r2SCAN run on A15 Zr3Au (remark: metallic, and in good metals electrons carry most of the heat) finished: carrier thermal conductivity at 300 K according to the Wiedemann–Franz law = 14 W/m-K, B/G ratio = 2.24, longitudinal sound velocity = 4.61 km/s, vt = 2.44 km/s, average sound velocity = 2.72 km/s, Debye temperature = 295 K, glass limit of κ_lat = 0.70 W/m-K
r2SCAN run on Sc3NiAl2 (P4/mmm) finished: DOS at EF = 0.43 per eV per atom